compound, symmetry, theory, result
C16H14N2O4S, P-1, r2SCAN+rVV10, closest H–N contact distance 1.02 Å; closest C–H contact distance 1.08 Å; closest C–O contact distance 1.21 Å; minimum C–C interatomic distance 1.38 Å; closest C–N contact distance 1.39 Å; closest O–S contact distance 1.44 Å
intermetallic Fe2CoPt5, Pbam, DFT-r2SCAN, Fe 3d projected DOS at the Fermi level (states/eV per Fe atom) 0.46; Co 3d projected DOS at the Fermi level (states/eV per Co atom) 0.43; Pt 5d projected DOS at the Fermi level (states/eV per Pt atom) 0.34
potassium cobalt rhodium chloride (KCo2RhCl8), R-3, DFT-HSE06, calculated band gap 2.97 eV
intermetallic Fe2Rh, Cmcm, DFT-r2SCAN, minimum Fe–Fe interatomic distance 2.51 Å; closest Fe–Rh contact distance 2.56 Å
RaMg3Pb2, C2/m, DFT-r2SCAN, ε_2^inter(3 eV) 17; ε_2^inter(5 eV) 3.1
Nb2CSb2, R-3m, r2SCAN+rVV10, D(E_F) with spin-orbit interaction 0.45 per eV per atom
hafnium iron silicide (Hf2Fe3Si4), Cmce, DFT-r2SCAN, Fermi-level density of states 0.40 per eV per atom
intermetallic Ti4MnPd3, P4/mmm, DFT-r2SCAN, Ti 3d projected DOS at the Fermi level (states/eV per Ti atom) 0.98; Mn 3d projected DOS at the Fermi level (states/eV per Mn atom) 0.23; Pd 4d projected DOS at the Fermi level (states/eV per Pd atom) 0.28
titanium tungsten boride (TiWB3), Cmcm, DFT-r2SCAN, minimum B–B interatomic distance 1.75 Å; closest W–B contact distance 2.32 Å; closest Ti–B contact distance 2.37 Å
SrIr2As2, I4/mmm, DFT-r2SCAN, bare Drude plasma energy 4.37 eV; lowest bare plasma energy over all polarisations 4.14 eV; lowest bulk plasmon energy 8.17 eV; absorptance averaged over the solar spectrum in the opaque limit 53 %; visible light transmittance of a 10 nm film 36 %; spectral width of the hyperbolic regime 0.00 eV
Y2Pt3P, Fmmm, DFT-r2SCAN, ε_2^inter(0.5 eV) 56; ε_2^inter(0.75 eV) 52; ε_2^inter(1 eV) 48; ε_2^inter(1.25 eV) 39; ε_2^inter(1.5 eV) 25; ε_2^inter(2 eV) 18
calcium platinum silicide (CaPtSi2), Cmcm, DFT-r2SCAN, Fermi-level density of states 0.37 per eV per atom
intermetallic Y3Pt8Cu, R3m, DFT-r2SCAN, mean Bader atomic volume of yttrium 14.4 Å³; mean Bader atomic volume of platinum 19.9 Å³; mean Bader atomic volume of copper 15.3 Å³
potassium thallium chloride (K2Tl3Cl5), C2/m, r2SCAN+rVV10, average volume per atom 30.9 Å^3/atom
strontium hafnium telluride (SrHf4Te8), C2/m, r2SCAN+rVV10, average volume per atom 33.6 Å^3/atom
intermetallic Y2NiPt3Al2, P3m1, DFT-r2SCAN, ε_2^inter(0.5 eV) 90; ε_2^inter(0.75 eV) 49; ε_2^inter(1 eV) 29; ε_2^inter(1.25 eV) 21; ε_2^inter(1.5 eV) 17; ε_2^inter(2 eV) 12